Calculated properties

compound	symmetry	method	remark	ω_max(Γ) [cm^-1]
ZnSiSe	P3m1, #156	HSE06	without LO-TO splitting	315